Formula & Space group & Functional & Alloy formation enthalpy from the Ama2 parent compounds Cu2GaBSe4 and Cu2GaBS4 [meV atom⁻¹] \\
\hline
monoclinic Cu2GaBSeS3 & #9 & DFT-r2SCAN & 4.631 \\